Relaxed structures from a DFT study of interstitial H in amorphous In-Si-Zn oxide (In:Si:Zn = 3:1:2)

They can include metastable forms and reference structures, such as a clean host or a free molecule. Learned potentials proposed many of the starting structures, and made any amorphous part.

A periodic cell (HIn30O85Si10Zn20, charge +1), relaxed in HSE06:
146
Lattice="12.1843 0 0 0 12.1843 0 0 0 12.1843" pbc="T T T"
Zn 9.876 10.841 0.218
In 6.427 3.717 0.391
O 10.609 6.917 0.626
Zn 6.756 9.558 0.575
Zn 3.496 2.262 0.766
In 3.619 8.081 0.765
In 3.649 11.322 0.82
O 5.808 11.324 0.755
O 0.667 2.578 0.893
O 1.548 8.108 0.999
In 0.612 0.544 1.174
O 1.487 10.862 1.17
O 8.492 9.985 1.299
O 5.46 2.104 1.421
O 7.41 7.487 1.354
O 10.789 0.005 1.474
O 8.612 1.508 1.682
Zn 9.278 8.106 1.662
O 3.672 3.888 1.873
O 1.452 5.396 1.925
O 2.615 0.859 2.042
O 9.591 4.506 2.021
O 3.939 6.585 2.078
Zn 6.513 0.7 2.216
In 0.091 7.198 2.189
Si 3.002 5.266 2.34
O 3.862 9.676 2.252
O 6.718 4.449 2.357
Si 9.893 0.878 2.526
In 0.197 3.758 2.452
O 10.856 8.702 2.624
Zn 7.061 6.332 2.821
Zn 8.264 3.223 2.912
Zn 8.102 10.667 3.005
In 1.78 10.035 3.124
O 10.829 2.054 3.157
In 5.208 3.285 3.406
Si 9.905 5.257 3.444
O 11.514 5.51 3.395
O 6.444 11.489 3.601
O 1.299 8.13 3.709
O 9.269 12.15 3.729
O 6.962 2.075 3.774
O 8.987 6.553 3.756
O 3.148 5.243 3.962
In 2.442 1.137 4.125
In 4.863 10.214 4.076
O 0.206 11.042 4.107
O 0.978 2.863 4.159
Zn 3.941 7.025 4.16
O 5.898 6.633 4.359
In 10.744 9.758 4.36
O 3.104 11.263 4.387
O 8.616 9.537 4.511
O 9.538 4.125 4.552
O 3.806 2.487 4.725
In 7.572 0.717 5.214
In 10.934 2.708 5.213
O 3.598 8.597 5.206
O 5.521 4.211 5.372
In 1.974 4.279 5.367
O 6.137 9.315 5.489
Si 6.045 5.699 5.675
Zn 8.93 6.828 5.744
In 1.403 8.095 5.729
O 11.269 8.312 5.786
Si 7.695 9.664 5.848
Zn 0.181 11.775 5.946
O 1.863 0.709 6.132
O 8.97 2.014 6.205
O 7.568 5.551 6.206
O 2.215 6.221 6.153
H 9.899 11.582 6.157
O 5.799 0.927 6.274
O 10.56 10.903 6.322
Zn 2.822 11.217 6.43
O 0.065 3.953 6.517
O 7.678 11.152 6.501
O 11.529 1.318 6.627
In 4.77 2.674 6.74
Zn 8.125 3.725 6.736
O 8.252 8.455 6.801
O 1.335 9.954 6.825
O 5.148 6.391 6.89
In 4.764 8.55 6.974
O 10.312 6.342 7.144
O 2.829 3.556 7.202
Si 11.118 7.73 7.291
In 1.122 2.211 7.502
O 4.18 10.572 7.584
O 0.487 7.467 7.705
O 6.466 3.59 7.91
In 5.743 11.859 7.885
In 2.796 5.778 8.014
In 10.111 1.757 8.164
O 9.414 3.8 8.294
In 11.343 4.83 8.305
Zn 10.447 10.564 8.291
Zn 5.961 5.396 8.462
O 10.528 8.621 8.539
O 3.276 7.988 8.637
O 4.854 1.51 8.708
In 1.449 8.998 8.699
O 5.998 8.973 8.651
In 7.998 8.448 8.898
O 1.759 0.867 9.049
O 8.323 1.001 8.951
O 11.362 12.139 8.964
O 11.896 2.836 9.06
O 8.699 10.515 9.092
O 1.148 5.324 9.227
Zn 6.652 2.285 9.286
O 4.217 5.119 9.325
O 7.261 6.41 9.378
Zn 8.613 5.01 9.598
Si 8.12 11.811 9.835
Si 0.588 12.157 9.777
O 1.104 10.598 9.942
O 6.48 11.642 9.898
Zn 3.399 1.587 9.96
O 10.348 5.85 10.038
In 4.55 9.073 10.037
O 0.659 7.573 10.557
Si 1.118 5.986 10.732
In 10.554 7.827 10.804
Si 3.848 4.827 10.889
O 8.476 8.234 10.905
In 0.019 2.862 11.116
O 3.292 3.317 11.089
O 0.383 0.668 11.23
O 6.925 2.167 11.212
O 2.698 5.971 11.269
O 8.788 12.057 11.285
Zn 5.824 0.542 11.547
O 3.212 9.659 11.487
O 11.109 9.681 11.539
O 3.831 0.687 11.632
O 10.203 3.019 11.572
O 7.999 4.906 11.622
O 0.203 4.972 11.603
In 7.022 6.78 11.559
O 5.209 5.171 11.707
O 5.482 8.28 11.764
In 0.935 9.505 11.834
Zn 8.836 1.747 11.862
In 10.08 5.008 12.152

A periodic cell (HIn30O85Si10Zn20, charge +1), relaxed in r2SCAN:
146
Lattice="12.1843 0 0 0 12.1843 0 0 0 12.1843" pbc="T T T"
Zn 9.895 10.859 0.292
In 6.591 3.673 0.43
Zn 6.717 9.595 0.421
O 10.559 7.035 0.635
In 3.625 8.153 0.722
O 5.812 11.344 0.718
Zn 3.552 2.28 0.757
In 3.656 11.417 0.805
O 0.685 2.547 0.977
O 1.507 10.963 1.134
O 1.541 8.29 1.179
O 8.409 9.996 1.229
O 7.273 7.514 1.32
O 10.711 0.05 1.513
In 0.572 0.569 1.5
O 5.499 2.143 1.455
O 8.419 1.299 1.605
Zn 9.157 8.135 1.617
O 1.442 5.538 1.81
O 3.677 3.932 1.862
O 2.832 0.886 2.023
O 10.206 4.575 2.046
O 3.976 6.61 1.988
Zn 6.553 0.652 2.155
In 12.146 7.44 2.196
In 0.144 3.982 2.324
Si 2.975 5.318 2.259
O 3.836 9.72 2.252
O 6.981 4.369 2.411
Si 9.69 0.8 2.543
O 10.685 8.971 2.546
Zn 7.14 6.28 2.761
Zn 8.037 10.531 2.993
In 1.801 10.185 3.098
O 10.318 2.121 3.247
Zn 8.433 3.208 3.274
In 5.242 3.221 3.37
Si 10.11 5.461 3.453
O 9.005 6.637 3.538
O 11.659 5.923 3.619
O 6.432 11.474 3.583
O 0.644 12.007 3.639
O 9.165 12 3.734
O 6.986 2.05 3.853
O 3.04 5.355 3.882
Zn 4.126 6.973 4
O 0.721 8.668 3.967
In 4.87 10.222 4.046
In 2.406 1.06 4.109
O 0.782 2.999 4.073
O 5.997 6.599 4.334
In 10.632 9.582 4.465
O 3.138 11.2 4.549
O 9.673 4.352 4.566
O 8.419 9.418 4.558
O 3.661 2.573 4.706
O 3.589 8.462 5.059
In 7.617 0.642 5.246
In 11.008 2.854 5.183
In 2.074 4.187 5.319
O 5.526 4.163 5.319
Si 6.128 5.623 5.629
O 5.958 9.383 5.625
Zn 0.017 12.088 5.575
Zn 8.922 6.905 5.694
In 1.541 7.891 5.665
O 10.639 7.953 5.777
Si 7.561 9.628 5.919
O 7.674 5.497 6.081
O 10.941 10.787 6.07
O 1.827 0.697 6.174
O 5.707 0.775 6.235
O 8.959 2.075 6.174
O 2.478 6.116 6.166
Zn 2.601 11.137 6.485
O 11.519 1.437 6.588
O 0.175 4.009 6.589
O 7.635 11.114 6.58
In 4.795 2.59 6.734
Zn 8.185 3.743 6.781
O 5.277 6.287 6.887
In 4.635 8.277 6.905
O 8.071 8.414 6.886
O 1.54 9.623 6.861
O 2.886 3.485 7.271
Si 11.005 7.559 7.303
O 0.412 7.199 7.404
O 10.1 6.248 7.503
In 1.132 2.184 7.558
O 6.483 3.557 7.867
Zn 10.506 10.588 7.933
In 5.799 11.779 7.928
In 10.103 1.716 8.132
In 2.78 5.607 8.068
O 3.783 10.979 8.246
O 9.394 3.752 8.399
In 11.366 4.779 8.382
O 5.793 9.249 8.444
Zn 5.972 5.307 8.498
O 10.891 8.677 8.526
O 3.22 7.923 8.585
O 4.933 1.491 8.738
In 1.166 8.748 8.706
H 3.226 11.664 8.675
O 8.303 0.931 8.872
In 7.76 8.55 8.931
O 11.371 12.133 8.874
O 8.84 10.461 8.993
O 1.808 0.793 9.089
O 11.916 2.8 9.113
Zn 6.736 2.283 9.274
O 1.15 5.308 9.306
O 4.257 5.116 9.4
O 7.185 6.452 9.377
Zn 8.638 5.128 9.564
Si 8.234 11.737 9.778
Si 0.555 12.099 9.778
In 4.345 9.237 9.911
O 1.064 10.525 9.864
O 6.594 11.509 9.917
Zn 3.441 1.671 9.958
O 10.356 5.901 10.133
O 0.692 7.556 10.603
Si 1.133 5.954 10.816
In 10.472 7.922 10.784
O 8.367 8.308 10.89
Si 3.889 4.83 10.967
O 3.29 3.329 11.127
O 6.982 2.139 11.188
In 12.183 2.716 11.193
O 8.923 12.027 11.204
O 0.341 0.57 11.255
O 2.722 5.971 11.348
Zn 5.891 0.505 11.464
O 3.139 9.717 11.506
O 3.928 0.714 11.555
O 10.192 3.003 11.641
O 8.041 4.96 11.645
In 6.915 6.771 11.553
O 5.419 8.357 11.592
O 11.1 9.706 11.576
O 0.205 4.928 11.662
O 5.262 5.136 11.784
In 0.935 9.6 11.837
Zn 8.877 1.678 11.867
In 10.14 5.048 12.131

A periodic cell (HIn30O85Si10Zn20, charge +1), relaxed in HSE06:
146
Lattice="12.1843 0 0 0 12.1843 0 0 0 12.1843" pbc="T T T"
Zn 9.887 10.859 0.294
In 6.576 3.678 0.425
Zn 6.71 9.576 0.46
O 10.56 7.031 0.643
O 5.796 11.325 0.71
Zn 3.568 2.28 0.763
In 3.606 8.165 0.754
In 3.654 11.418 0.802
O 0.653 2.528 0.971
O 1.51 10.965 1.132
O 1.525 8.287 1.16
O 8.411 9.988 1.249
O 7.271 7.512 1.315
O 10.714 0.048 1.535
In 0.572 0.564 1.508
O 5.503 2.148 1.459
O 8.419 1.275 1.598
Zn 9.162 8.13 1.629
O 1.462 5.526 1.801
O 3.704 3.941 1.874
O 2.834 0.88 2.023
O 10.255 4.577 2.04
O 3.969 6.619 1.998
Zn 6.553 0.654 2.165
In 12.144 7.464 2.198
In 0.169 3.99 2.3
Si 2.987 5.318 2.265
O 3.822 9.729 2.264
O 6.987 4.356 2.402
Si 9.68 0.798 2.55
O 10.689 8.968 2.578
Zn 7.148 6.269 2.753
Zn 8.037 10.534 3.014
In 1.799 10.206 3.102
O 10.286 2.121 3.26
Zn 8.437 3.209 3.285
In 5.253 3.216 3.371
Si 10.136 5.471 3.436
O 9.015 6.629 3.514
O 11.67 5.958 3.606
O 6.412 11.458 3.577
O 0.667 12.027 3.626
O 9.146 12.011 3.745
O 6.984 2.044 3.847
O 3.031 5.355 3.885
Zn 4.128 6.958 4.021
O 0.758 8.675 3.966
In 2.433 1.052 4.107
O 0.764 3.039 4.065
In 4.863 10.217 4.058
O 6.002 6.585 4.329
In 10.62 9.557 4.488
O 3.141 11.199 4.546
O 9.698 4.37 4.553
O 8.414 9.423 4.582
O 3.661 2.576 4.692
O 3.605 8.453 5.085
In 11.019 2.88 5.171
In 7.622 0.662 5.252
In 2.069 4.187 5.312
O 5.533 4.161 5.318
Si 6.135 5.62 5.626
O 5.949 9.385 5.637
Zn 12.182 12.106 5.55
Zn 8.921 6.905 5.702
In 1.56 7.905 5.671
O 10.627 7.942 5.793
Si 7.546 9.637 5.933
O 7.677 5.495 6.075
O 10.95 10.78 6.055
O 1.807 0.704 6.152
O 5.733 0.83 6.246
O 8.949 2.088 6.175
O 2.459 6.109 6.168
Zn 2.591 11.146 6.482
O 11.504 1.456 6.567
O 0.18 4 6.598
O 7.601 11.127 6.578
In 4.798 2.617 6.74
Zn 8.173 3.744 6.807
O 5.285 6.292 6.873
In 4.643 8.274 6.924
O 8.06 8.428 6.9
O 1.541 9.622 6.868
O 2.877 3.476 7.251
Si 11.016 7.556 7.313
O 0.422 7.216 7.395
In 1.12 2.176 7.545
O 10.123 6.244 7.523
O 6.473 3.575 7.886
Zn 10.519 10.582 7.929
In 5.795 11.824 7.919
In 10.108 1.729 8.115
In 2.746 5.586 8.06
O 3.816 10.998 8.165
O 9.401 3.756 8.406
In 11.363 4.764 8.386
Zn 5.949 5.33 8.503
O 10.904 8.676 8.527
O 5.78 9.19 8.489
O 3.211 7.924 8.585
H 3.272 11.66 8.63
O 4.928 1.506 8.736
In 1.166 8.75 8.703
O 8.33 0.945 8.873
In 7.758 8.553 8.94
O 11.382 12.136 8.851
O 8.838 10.465 8.979
O 1.808 0.791 9.071
O 11.914 2.791 9.108
Zn 6.732 2.281 9.279
O 1.129 5.307 9.297
O 4.226 5.115 9.384
O 7.182 6.449 9.389
Zn 8.649 5.145 9.572
Si 8.244 11.745 9.76
Si 0.558 12.101 9.761
In 4.348 9.148 9.944
O 1.058 10.524 9.862
O 6.604 11.536 9.88
Zn 3.434 1.659 9.964
O 10.36 5.904 10.152
O 0.691 7.548 10.595
Si 1.122 5.946 10.809
In 10.478 7.915 10.803
O 8.378 8.294 10.877
Si 3.879 4.823 10.954
O 3.297 3.323 11.126
O 0.339 0.573 11.232
O 6.974 2.142 11.197
In 12.152 2.701 11.191
O 8.92 12.019 11.192
O 2.71 5.954 11.332
Zn 5.892 0.488 11.459
O 3.144 9.701 11.506
O 3.93 0.706 11.559
O 10.178 3.009 11.637
In 6.926 6.77 11.556
O 5.403 8.323 11.623
O 11.106 9.688 11.599
O 0.202 4.913 11.653
O 8.039 4.966 11.667
O 5.26 5.125 11.755
In 0.938 9.608 11.832
Zn 8.867 1.672 11.865
In 10.14 5.048 12.134

A periodic cell (HIn30O85Si10Zn20, charge -1), relaxed in r2SCAN:
146
Lattice="12.1843 0 0 0 12.1843 0 0 0 12.1843" pbc="T T T"
Zn 9.788 10.911 0.14
In 6.45 3.693 0.344
Zn 6.697 9.601 0.465
Zn 3.465 2.298 0.679
O 10.534 6.942 0.703
O 5.777 11.35 0.661
In 3.616 11.355 0.741
In 3.538 8.007 0.756
O 0.682 2.521 0.989
O 1.501 10.921 1.053
O 8.4 10.025 1.207
O 5.471 2.109 1.361
O 7.334 7.503 1.351
O 1.494 8.292 1.407
O 10.701 12.17 1.411
In 0.563 0.518 1.47
O 8.548 1.482 1.575
Zn 9.183 8.178 1.582
O 2.783 0.881 1.917
O 1.396 5.421 1.949
O 3.65 3.864 2.001
Zn 6.588 0.7 2.103
O 10.007 4.482 2.064
O 3.902 6.535 2.096
O 3.874 9.647 2.173
O 6.874 4.403 2.318
In 12.094 7.338 2.289
In 0.039 3.834 2.389
Si 2.929 5.229 2.417
Si 9.814 0.856 2.454
O 10.683 8.889 2.592
Zn 7.133 6.282 2.78
Zn 8.401 3.236 2.956
In 1.806 10.147 3.036
Zn 8.145 10.607 2.963
O 10.695 2.048 3.118
In 5.275 3.174 3.352
Si 10.016 5.33 3.507
O 6.504 11.515 3.508
O 11.585 5.745 3.631
O 0.67 11.936 3.634
O 7.077 2.054 3.712
O 8.97 6.54 3.663
O 9.244 12.117 3.676
In 4.943 10.23 3.894
In 2.362 1.129 4.019
O 3.029 5.32 4.048
O 0.861 2.959 4.125
Zn 4.114 6.958 4.07
O 0.674 8.735 4.052
O 6.005 6.587 4.35
O 3.234 11.26 4.302
O 9.612 4.154 4.541
O 8.558 9.459 4.465
In 10.74 9.6 4.489
O 3.882 2.333 4.656
O 3.596 8.458 5.104
In 7.754 0.701 5.156
In 10.983 2.654 5.198
O 5.586 4.159 5.282
In 1.744 4.398 5.395
O 6.067 9.262 5.354
Si 6.145 5.615 5.647
Zn 8.995 6.854 5.741
O 10.647 7.999 5.827
In 1.565 8.216 5.798
Si 7.619 9.595 5.772
Zn 0.362 11.844 5.869
O 2.027 0.765 6.149
O 9.081 2.061 6.18
O 7.673 5.499 6.174
O 11.019 10.739 6.169
O 1.976 6.268 6.277
Zn 3.258 11.396 6.291
O 6.182 1.21 6.367
O 7.627 11.088 6.404
O 11.621 1.292 6.644
In 4.716 2.664 6.649
O 0.018 3.92 6.592
O 1.762 10.165 6.665
Zn 8.109 3.66 6.811
O 5.188 6.277 6.848
O 8.028 8.377 6.771
In 4.816 8.375 6.856
O 2.809 3.656 7.152
O 10.409 6.22 7.422
Si 11.001 7.714 7.39
In 1.179 2.198 7.532
In 5.666 11.769 7.527
O 0.401 7.99 7.642
O 6.402 3.619 7.909
Zn 10.316 10.591 7.944
In 10.117 1.715 8.136
In 2.769 5.784 8.062
H 3.772 10.86 8.309
O 9.378 3.737 8.39
O 4.693 1.449 8.531
In 11.347 4.738 8.46
Zn 5.91 5.359 8.529
O 3.266 7.986 8.46
O 5.892 9.062 8.515
O 10.275 8.588 8.582
In 1.665 9.418 8.592
O 8.259 1.035 8.853
In 7.93 8.497 8.876
O 8.643 10.55 8.936
O 1.516 0.674 9.007
O 11.083 12.131 9.003
Zn 6.509 2.156 9.145
O 11.964 2.813 9.129
O 3.401 10.74 9.214
O 1.109 5.454 9.303
O 4.181 5.217 9.439
O 7.216 6.426 9.379
Zn 8.562 5 9.61
Zn 3.346 0.704 9.664
O 6.401 11.674 9.733
Si 8.038 11.83 9.695
Si 0.304 12.107 9.832
In 4.482 9.076 10.02
O 0.705 10.522 9.995
O 10.279 5.84 10.151
O 0.519 7.53 10.831
In 10.457 7.861 10.804
Si 1.073 5.998 10.857
O 8.358 8.308 10.919
Si 3.825 4.913 11.016
O 6.883 2.179 11.097
In 0.048 2.755 11.205
O 8.678 12.051 11.178
O 0.216 0.613 11.292
O 3.232 3.464 11.285
Zn 5.811 0.538 11.423
O 2.674 6.098 11.386
O 3.835 0.661 11.488
O 3.021 9.445 11.512
O 10.199 2.989 11.596
O 7.999 4.915 11.645
In 6.965 6.784 11.564
Zn 8.794 1.744 11.733
O 0.202 4.894 11.671
O 5.44 8.319 11.726
O 10.996 9.613 11.726
O 5.218 5.264 11.8
In 0.845 9.443 11.901
In 10.103 5.006 12.145

A periodic cell (HIn30O85Si10Zn20, charge -1), relaxed in HSE06:
146
Lattice="12.1843 0 0 0 12.1843 0 0 0 12.1843" pbc="T T T"
Zn 9.785 10.9 0.158
In 6.485 3.686 0.357
Zn 6.683 9.6 0.436
O 5.75 11.334 0.624
Zn 3.519 2.305 0.687
O 10.527 6.964 0.702
In 3.609 11.367 0.736
In 3.527 8.026 0.801
O 0.608 2.502 0.991
O 1.502 10.932 1.046
O 8.376 10.008 1.199
O 7.326 7.465 1.344
O 5.496 2.111 1.369
O 1.478 8.316 1.42
In 0.561 0.519 1.469
O 8.482 1.29 1.518
O 10.716 12.157 1.451
Zn 9.159 8.169 1.582
O 2.781 0.894 1.905
O 1.469 5.423 1.914
O 3.725 3.88 2.037
Zn 6.596 0.66 2.078
O 10.194 4.535 2.072
O 3.926 6.554 2.12
O 3.851 9.672 2.185
In 0.116 3.91 2.336
O 6.99 4.341 2.329
In 12.06 7.425 2.285
Si 2.978 5.233 2.433
Si 9.738 0.78 2.46
O 10.647 8.932 2.606
Zn 7.17 6.235 2.775
In 1.791 10.188 3.035
Zn 8.091 10.545 2.972
Zn 8.514 3.21 3.092
O 10.426 2.069 3.16
In 5.345 3.138 3.354
Si 10.116 5.392 3.504
O 6.46 11.478 3.483
O 9.015 6.551 3.625
O 0.686 12.004 3.613
O 7.13 2.019 3.719
O 11.659 5.872 3.659
O 9.218 12.019 3.685
In 4.911 10.227 3.917
In 2.393 1.137 4.006
O 0.802 3.009 4.1
O 3.011 5.324 4.063
Zn 4.129 6.943 4.106
O 0.657 8.809 4.068
O 6.023 6.564 4.337
O 3.212 11.259 4.306
O 8.515 9.401 4.475
In 10.689 9.605 4.506
O 3.952 2.27 4.637
O 9.706 4.238 4.553
O 3.589 8.444 5.133
In 7.778 0.692 5.172
In 10.988 2.676 5.182
O 5.594 4.152 5.272
In 1.687 4.449 5.395
O 6.031 9.256 5.373
Si 6.158 5.604 5.639
Zn 8.987 6.861 5.728
O 10.617 8.014 5.846
In 1.555 8.237 5.789
Si 7.585 9.577 5.779
Zn 0.338 11.878 5.833
O 2.006 0.797 6.122
O 9.091 2.088 6.161
O 7.686 5.486 6.152
O 11.011 10.756 6.151
O 1.959 6.294 6.294
Zn 3.227 11.425 6.297
O 6.228 1.238 6.396
O 7.607 11.079 6.377
O 11.617 1.322 6.626
In 4.72 2.668 6.634
O 0.019 3.925 6.607
O 1.765 10.172 6.667
Zn 8.1 3.655 6.843
O 5.206 6.273 6.831
O 7.995 8.372 6.788
In 4.808 8.357 6.877
O 2.795 3.664 7.112
O 10.442 6.224 7.434
Si 10.998 7.723 7.399
In 1.175 2.21 7.52
In 5.651 11.795 7.499
O 0.392 8.029 7.628
O 6.393 3.628 7.916
Zn 10.321 10.584 7.939
In 10.133 1.73 8.118
In 2.735 5.773 8.072
H 3.816 10.82 8.342
O 9.388 3.742 8.4
O 4.67 1.466 8.503
In 11.343 4.738 8.474
Zn 5.893 5.367 8.532
O 3.243 7.978 8.462
O 10.272 8.587 8.591
O 5.863 9.003 8.552
In 1.669 9.434 8.576
O 8.298 1.045 8.838
In 7.91 8.495 8.883
O 8.623 10.545 8.894
O 1.517 0.685 8.991
O 11.098 12.132 8.97
Zn 6.504 2.142 9.13
O 11.956 2.812 9.128
O 3.414 10.711 9.225
O 1.094 5.453 9.317
O 4.159 5.22 9.437
O 7.213 6.412 9.391
Zn 8.573 5.005 9.631
Zn 3.345 0.71 9.656
O 6.415 11.722 9.678
Si 8.053 11.836 9.656
Si 0.307 12.113 9.812
In 4.442 9.018 10.034
O 0.72 10.532 9.983
O 10.29 5.842 10.171
In 10.456 7.863 10.81
Si 1.071 5.982 10.876
O 0.515 7.51 10.864
O 8.357 8.295 10.906
Si 3.831 4.905 11.019
O 6.877 2.179 11.091
O 8.697 12.019 11.136
In 12.168 2.737 11.208
O 0.201 0.616 11.268
O 3.253 3.458 11.299
Zn 5.809 0.525 11.395
O 2.672 6.078 11.388
O 3.836 0.652 11.477
O 3.009 9.417 11.529
O 10.156 2.997 11.611
In 6.961 6.779 11.563
Zn 8.778 1.706 11.731
O 0.2 4.871 11.681
O 8.011 4.926 11.666
O 5.423 8.3 11.732
O 11.01 9.613 11.719
O 5.237 5.238 11.786
In 0.85 9.446 11.892
In 10.106 5.018 12.156

A periodic cell (HIn30O85Si10Zn20, charge -1), relaxed in r2SCAN:
146
Lattice="12.1843 0 0 0 12.1843 0 0 0 12.1843" pbc="T T T"
In 6.558 3.667 0.385
Zn 9.979 10.833 0.359
O 10.617 7.005 0.634
Zn 3.511 2.318 0.652
O 5.764 11.503 0.731
In 3.697 8.197 0.837
In 3.637 11.48 0.797
O 0.678 2.581 0.954
O 1.495 10.975 1.098
O 1.571 8.288 1.228
O 8.372 10.025 1.169
In 0.574 0.592 1.445
O 5.457 2.184 1.424
O 7.408 7.341 1.362
O 10.732 0.039 1.564
O 8.412 1.25 1.568
Zn 9.139 8.154 1.555
O 3.646 3.982 1.728
O 1.369 5.54 1.884
O 2.757 0.942 1.981
Zn 6.509 0.678 2.116
O 10.194 4.642 2.104
O 3.883 6.637 2.117
In 12.147 7.434 2.21
O 3.833 9.808 2.244
In 0.069 3.945 2.316
Si 2.929 5.301 2.272
O 6.954 4.369 2.393
Si 9.659 0.785 2.538
O 10.646 8.944 2.504
Zn 7.131 6.265 2.864
Zn 7.947 10.539 2.937
In 1.79 10.268 3.075
O 10.26 2.132 3.227
Zn 8.41 3.232 3.233
In 5.24 3.242 3.327
Si 10.101 5.477 3.548
O 6.389 11.5 3.613
O 0.604 12.067 3.62
O 11.655 5.936 3.734
O 8.995 6.64 3.695
O 9.122 11.988 3.72
O 7 2.058 3.814
O 3.022 5.143 3.894
O 0.652 8.787 3.937
In 2.362 1.127 4.069
O 0.68 3.034 4.095
In 4.817 10.242 4.089
Zn 3.953 6.847 4.245
O 5.915 6.582 4.359
In 10.61 9.615 4.415
O 8.441 9.433 4.495
O 3.08 11.258 4.507
O 3.889 2.327 4.598
O 9.602 4.331 4.59
O 3.572 8.568 5.023
In 7.556 0.649 5.228
In 10.862 2.782 5.215
In 1.552 4.572 5.284
O 5.483 4.198 5.351
O 6.028 9.274 5.525
Zn 0.057 12.097 5.609
Si 6.058 5.665 5.692
In 1.507 8.209 5.689
Zn 8.938 6.846 5.779
O 10.695 8.024 5.783
Si 7.592 9.575 5.862
O 2.415 6.38 5.995
O 10.871 10.868 5.998
O 1.81 0.797 6.133
O 8.922 2.053 6.215
O 7.589 5.496 6.204
O 5.86 0.953 6.445
O 12.062 4.112 6.549
O 7.615 11.057 6.547
O 11.52 1.452 6.636
In 4.619 2.647 6.595
Zn 2.673 11.314 6.56
Zn 8.037 3.674 6.85
O 5.171 6.388 6.9
O 8.128 8.4 6.861
In 4.61 8.537 6.94
O 1.363 9.877 6.909
O 2.615 3.778 6.961
Si 11.055 7.594 7.291
O 0.465 7.267 7.395
In 1.152 2.275 7.536
O 10.108 6.307 7.486
O 4.118 10.572 7.518
In 2.761 5.762 7.925
Zn 10.543 10.581 7.858
In 5.887 11.609 7.851
O 6.356 3.503 7.957
In 10.069 1.656 8.17
H 3.743 2.093 8.154
O 9.302 3.693 8.448
In 11.265 4.784 8.426
Zn 5.938 5.327 8.49
O 10.944 8.681 8.539
O 3.159 7.964 8.587
O 5.917 9.115 8.601
In 1.157 8.844 8.714
O 8.283 0.742 8.923
In 7.873 8.476 8.939
O 11.336 12.109 8.878
O 1.707 0.816 9.033
O 8.96 10.375 8.98
O 11.888 2.833 9.091
Zn 6.784 2.146 9.234
O 1.151 5.351 9.226
O 4.188 5.2 9.312
O 5.374 0.757 9.355
O 7.193 6.414 9.403
Zn 8.56 5.017 9.665
Zn 3.51 1.472 9.756
Si 0.528 12.117 9.773
O 1.058 10.556 9.921
Si 8.409 11.588 9.909
In 4.412 9.055 9.982
O 10.318 5.867 10.123
O 6.962 11.055 10.448
O 0.693 7.557 10.593
Si 1.157 5.954 10.751
In 10.541 7.887 10.787
Si 3.884 4.835 10.878
O 8.451 8.248 10.913
O 3.331 3.326 11.005
O 0.312 0.606 11.248
O 7.059 2.136 11.197
In 0.029 2.745 11.158
O 9.312 12.069 11.158
Zn 5.812 0.494 11.298
O 2.723 5.966 11.317
O 3.756 0.756 11.541
O 3.174 9.661 11.506
O 0.227 4.933 11.602
In 6.951 6.784 11.598
O 11.147 9.648 11.637
O 10.235 3.016 11.702
O 8.056 4.938 11.666
O 5.276 5.148 11.68
O 5.485 8.367 11.695
In 0.986 9.553 11.847
Zn 8.902 1.668 11.851
In 10.148 5.05 12.152
Zn 6.838 9.979 12.177
